First-principles data

methylated amorphous SiO2 as a model for SiOCH, with 2.8 Si–CH3 nm⁻² and 1.4 OH nm⁻², reaction O-H* + MoCp2H2 → O-MoH2(C5H5)* + CpH (MoCp2H2 = bis(cyclopentadienyl)dihydridomolybdenum), A = 1.45 nm², P = 10 Pa | transition-state theory on rev-vdW-DF2//r2SCAN+rVV10 (remark: this method missed its lab check on sticking probabilities; one patch of a glass that a learned potential made; the slab may have a lower form) | Arrhenius activation energy Ea with the adsorbed state as initial state, T = 250 °C 1.66 eV | log10 of the rate constant from the adsorbed state in s⁻¹ at 250 °C -4.4 | log10 of the backward rate constant (s⁻¹) at 250 °C 3.1 | log10 of the reactive sticking coefficient at 250 °C -15.1